Calculated properties

An In atom (bonded to 5 O at 2.08 to 2.19 Å; 2.3 Å from the defect's centre; 1.3 Å into the amorphous In2O3 from the interface) at an O vacancy (charge +2; 2.6 Å into the amorphous In2O3 from the interface) in a stack of a-HfO<sub>2</sub>/a-In<sub>2</sub>O<sub>3</sub> stack was studied in HSE06 ΔSCF (remark: atoms' shifts narrowly missed their lab check; one small model of the interface; includes a wider rearrangement of the stack), where its In 3d BE shift (reference: mean peak position inside the amorphous In<sub>2</sub>O<sub>3</sub>, defect absent) equals 0.42 eV.
an intermediate of the gas-phase ligand exchange PtF6 + BCl3 → PtClF5 + BCl2F (triplet, whose only reacting bonds are the old Pt-F and the new B-F) was studied in PW6B95-D3(BJ)//ωB97X-D3(BJ) (remark: not checked against measurements; strong spin-orbit coupling is left out), where its relative enthalpy at 298 K (vs. separated reactants) equals -83.4 kJ mol⁻¹.
gaseous RhCp(CO)(NMe3) (name: carbonyl(cyclopentadienyl)(trimethylamine)rhodium) was studied in G0W0@ωB97X-D3(BJ)//ωB97X-D3(BJ) (remark: not checked against measurements), where its binding energy of occupied level 13, counted from the highest, with levels of like energy grouped equals 14.4 eV, its binding energy of occupied level 14, counted from the highest, with levels of like energy grouped equals 14.5 eV, its binding energy of occupied level 15, counted from the highest, with levels of like energy grouped equals 14.6 eV, its binding energy of occupied level 16, counted from the highest, with levels of like energy grouped equals 14.6 eV, its binding energy of occupied level 17, counted from the highest, with levels of like energy grouped equals 16.6 eV and its binding energy of occupied level 18, counted from the highest, with levels of like energy grouped equals 16.9 eV.
A surface Hf atom (bonded to 5 O, and to F and C of the adsorbate; 1.4 Å below the adsorbate-free surface's top heavy atom) beside reacted hexafluorobutadiene (split into C4F4 (on Hf and O) and 2 × F (on Hf)) on bare monoclinic HfO2(001) (coverage 0.95 per nm²) was studied in r2SCAN+rVV10 (remark: the surface is metastable, as it has a lower form; other products may be lower), where its length of the shortest hafnium–oxygen bond equals 2.04 Å, its distance from Hf to its farthest bonded O neighbor equals 2.43 Å, its surface–adsorbate Hf–F bond length equals 2.11 Å and its surface–adsorbate Hf–C bond length equals 2.34 Å.
Within PBEsol on rescaled r2SCAN geometries, the Mn-Ru complex formed by replacing two Cu atoms with one Mn and one Ru in cubic copper (space group Fm-3m) (108 atoms in the defect-free supercell) (remark: not checked against measurements; only an order of magnitude, with no vibrational entropy) is found to have a common logarithm of the equilibrium pair formation constant at 100 °C (pairs over the product of unbound solutes, each normalised per host atom, at infinite dilution) of 4.9 and a common logarithm of the equilibrium pair formation constant at 400 °C (pairs over the product of unbound solutes, each normalised per host atom, at infinite dilution) of 3.2.
The (V<sub>Sn</sub> + Nb<sub>Sn</sub>) complex in rutile stannic oxide (space group P4<sub>2</sub>/mnm) (charge -2, spin 1/2, about C1 symmetry, nucleus: Sn with 6 O at 2.02 to 2.07 Å, 2.06 Å from the atom with the most spin) was studied in HSE06, where its Voronoi atomic spin population ρ equals -0.007 electrons, its s contribution to the site's PAW-sphere spin magnetisation equals -0.006 electrons, its p-projected spin magnetization within the atom's PAW sphere equals -0.008 electrons and its f-electron spin density integrated over the atomic PAW sphere equals 0.003 electrons.
the reaction AlCl2F* → AlClF* + Cl* on Al-terminated D023-ZrAl3(110) was studied in r2SCAN+rVV10//rev-vdW-DF2 (remark: this method puts whole depositions too far uphill), where its surface reaction energy ΔE, each adsorbate in its own cell equals 0.11 eV.
An H atom (neighbours Ga at 1.82 Å (which has 4 O), In at 1.88 Å (5 O); nearest O at 2.37 and 2.42 Å; H at 1.58 Å) at an O vacancy with two H 3.6 and 3.9 Å away (charge +2; as one H on metal and a hydroxyl; the missing O was bonded to 1 In and 3 Zn; the metals nearest to the vacant site are Zn at 1.7 Å, Zn at 2.2 Å, Zn at 2.2 Å, In at 2.5 Å and Zn at 3.0 Å) in amorphous In-Ga-Zn-O (In:Ga:Zn = 2:1:3) was studied in LAK on r2SCAN geometries (remark: such values missed their lab check, which had only other elements; a learned potential made the glass), where its ²H quadrupole coupling constant C_Q equals 0.068 MHz and its electric field gradient asymmetry parameter equals 0.26.
a freestanding (001)-oriented ZrO<sub>2</sub> thin film 6 cation layers thick, cut from the ferroelectric orthorhombic Pca2_1 phase (P along [001], 1×2 supercell, 2 each of OH⁻ on the (+) polar surface and H⁺ on the (−) polar surface, Zr-site doping with 2 Ga plus 1 O vacancy per 53 Å² supercell, Ga in cation layer 1 counted from the (+) surface) was studied in PBEsol on r2SCAN+rVV10 geometries (remark: the same calculation in r2SCAN+rVV10 missed its lab check; includes a lasting rearrangement of the host; the doped film is only metastable with the dopants in the middle; includes a rearrangement of a face with the dopants in the middle), where its segregation energy per Ga atom from the film center, negative if favored equals -0.524 eV per Ga.
Within r2SCAN+rVV10, a surface Si atom (bonded to H and Si, and to 2 O of the adsorbate; 0.8 Å below the adsorbate-free surface's top heavy atom) beside reacted RuO4 (split into ORu (on Si) and 3 × O (on Si)) on Si(100)-(2×1) with every dimer capped by one NH<sub>2</sub> and one H, the NH<sub>2</sub> groups aligned on one side of the row (surface concentration Γ = 0.85 nm⁻²) (remark: other products may be lower) is found to have a Si–H bond length of 1.49 Å, a silicon–silicon bond length of 2.52 Å, a shortest Si(surface)–O(adsorbate) bond length of 1.63 Å and a maximum bond length r<sub>max</sub>(Si–O_ads) of 1.68 Å.
Within transition-state theory on RPBE with r2SCAN+rVV10's prefactor, Ta/Mo(110) (single adatom, 1.5% biaxial compression) (remark: not checked against measurements) is found to have a hop frequency per pathway in the easiest direction at 25 °C of 5700 s⁻¹, a hop frequency per pathway in the easiest direction at 100 °C of 280000 s⁻¹, a hop frequency per pathway in the easiest direction at 250 °C of 2.3e+07 s⁻¹ and a hop frequency per pathway in the easiest direction at 400 °C of 2.7e+08 s⁻¹.
Within r2SCAN+rVV10 on rescaled r2SCAN geometries, chlorine trapped by the tantalum vacancy in hexagonal Ta<sub>2</sub>AlC (space group P6<sub>3</sub>/mmc) (remark: not checked against measurements) is found to have a base-10 logarithm of the number of vacancies per host atom needed to bind half of the chlorine atoms at 100 °C of -23.3, a base-10 logarithm of the number of vacancies per host atom needed to bind half of the chlorine atoms at 400 °C of -13.3 and a base-10 logarithm of the number of vacancies per host atom needed to bind half of the chlorine atoms at 800 °C of -8.7.
H diffusion along the coincidence interface of Ir(111) with two sheets of graphene (13:16 coincidence cell, 13.9° rotation, graphene strained -0.5% and -0.5%) was studied in rev-vdW-DF2 (remark: the same calculation in r2SCAN missed its lab check; an idealized interface), where its energy barrier for interstitial hydrogen migration parallel to [-101] equals 0.06 eV and its energy barrier for interstitial hydrogen migration parallel to [1-21] equals 0.06 eV.
The (V<sub>O</sub> + Y<sub>Zr</sub>) complex in zircon-type ZrSiO<sub>4</sub> (charge 0, spin 1/2, about Cs symmetry, nucleus: O with 1 Si at 1.62 Å, 1 Zr at 2.12 Å and 1 Y at 2.34 Å, 3.53 Å from the atom with the most spin, mean of 2 alike) was studied in r2SCAN on HSE06 geometries (remark: this charge is never the stable one), where its nuclear quadrupole coupling constant of ¹⁷O equals -2.98 MHz and its Voronoi atomic spin population ρ equals 0.019 electrons.
the gas-phase dissociation SiMe3(tBu) → SiMe2(tBu) + CH3 was studied in CCSD(T)//ωB97X-D3(BJ) (remark: not checked against measurements), where its bond dissociation energy at 0 K equals 3.93 eV.
Within r²SCAN, an In atom (with a share of the trapped electrons; neighbours O at 2.10, 2.21, 2.23 and 2.56 Å; nearest metal Zn at 2.57 Å; 2.73 Å from the defect) at interstitial H (charge -1; as a hydroxyl; nearest metals Zn at 2.4 Å, Zn at 2.4 Å, Zn at 2.4 Å, Ga at 2.6 Å and In at 2.7 Å) in amorphous In-Ga-Zn oxide (In:Ga:Zn = 1:3:2) (remark: such values missed their lab check, which had only other elements; a learned potential made the glass; metals trap two of the electrons, and in HSE06 such forms are almost never as stable as charge +1; includes a lasting rearrangement of the glass) is found to have a ¹¹⁵In quadrupolar coupling constant C_Q of -424 MHz and an electric field gradient asymmetry parameter of 0.18.
The (N<sub>O</sub> + Al<sub>Y</sub>) complex in cubic yttria (space group Ia-3) (charge +2, C1 symmetry, atom: the defect's Al, with 3 O and 1 N as neighbours) was studied in r²SCAN, where its largest principal self-force constant with all other atoms frozen equals 27.4 eV/Å², its intermediate principal value of the onsite force-constant tensor Φ<sub>ii</sub> (all other atoms clamped) equals 22.6 eV/Å² and its self-force constant along the softest principal axis with the rest of the lattice frozen equals 17.2 eV/Å².
Within HSE06 on r2SCAN geometries, an O atom (bonded to 3 Ga; 2.46 Å from the defect) at an O vacancy with two H 3.9 and 4.1 Å away (charge 0; as two H on metals; the missing O was bonded to 3 Ga; the metals nearest to the vacant site are Ga at 2.1 Å, Ga at 2.1 Å, Ga at 2.8 Å, Ga at 2.9 Å and Ga at 2.9 Å) in indium gallium oxide (amorphous, 1 In per 5 Ga) (remark: such values missed their lab check; a learned potential made the glass; includes a lasting rearrangement of the glass) is found to have a C_Q(¹⁷O) of 5.75 MHz.
Within r²SCAN, an O atom (neighbours Ga at 1.88 Å (which has 4 O), Ga at 1.88 Å (5 O), In at 2.20 Å (5 O); 2.26 Å from the defect) at an O vacancy (charge +2; the missing O was bonded to 2 In and 2 Ga; nearest metals In at 2.0 Å, Ga at 2.3 Å, Ga at 2.4 Å, In at 2.5 Å and In at 3.5 Å) in indium gallium oxide (amorphous, 1 In per 2 Ga) (remark: not checked against measurements; a learned potential made the glass; without the cell's charged background, about 0.2 eV higher per unit of positive charge; with the core hole its sign may differ) is found to have an O 1s binding energy shift without final-state effects, relative to the O average in the defect-free film of 0.24 eV and an O 1s BE shift (initial state only, same atom, defective minus pristine) of 0.46 eV.
Within ωB97M-V//ωB97X-D3(BJ), gaseous Y(OEt)3 (name: triethoxoyttrium) is found to have a weight of O-centered 2p orbitals in the vertical-ionization hole orbital of 75 %, a weight of H-centered 1s orbitals in the vertical-ionization hole orbital of 15 %, a weight of C-centered 2p orbitals in the vertical-ionization hole orbital of 8 % and an RMS radius of the orbital vacated by vertical ionization of 2.3 Å.
An O atom (bonded to 1 Ga and 2 Zn at 1.82 to 1.95 Å) in amorphous Ga-Zn oxide (Ga:Zn = 1:5) (defect-free, quenched sample 5) was studied in LAK on r2SCAN geometries (remark: such values missed their lab check; a learned potential made the glass), where its C_Q(¹⁷O) equals 3.88 MHz.
Within PBEsol, B+La co-substituted AlN in the zinc blende structure (cation site fractions: B 12.5%, La 12.5%) (relaxed lattice parameters and positions (zero stress), one Al<sub>36</sub>B<sub>6</sub>La<sub>6</sub>N<sub>48</sub> SQS, no configurational averaging) (remark: not checked against measurements) is found to have an energy relative to the wurtzite phase of 31.6 meV per formula unit.
the polar Pca2₁ phase of Hf<sub>0.5</sub>Zr<sub>0.5</sub>O<sub>2</sub> with 12.5 cat.% Gd and compensating vacancies on 3.12% of O sites (Hf<sub>14</sub>Zr<sub>14</sub>Gd<sub>4</sub>O<sub>62</sub> SQS supercell, one configuration, matched to the polar phase's (111) plane at 0% biaxial strain, own lowest-energy orientation) was studied in r²SCAN (remark: not checked against measurements), where its ΔE relative to the polar Pca2_1 film equals 0.0 meV per formula unit.
Within binary-encounter-Bethe (BEB) theory on G0W0 levels//ωB97X-D3(BJ), gaseous SbOCl (name: chlorooxoantimony) (remark: not checked against measurements) is found to have a Maxwellian electron-impact ionization rate coefficient at T<sub>e</sub> = 2 eV of 2.2e-16 m³/s, a Maxwellian electron-impact ionization rate coefficient at T<sub>e</sub> = 3 eV of 1.9e-15 m³/s, a Maxwellian electron-impact ionization rate coefficient at T<sub>e</sub> = 5 eV of 1.3e-14 m³/s and a Maxwellian electron-impact ionization rate coefficient at T<sub>e</sub> = 10 eV of 6.8e-14 m³/s.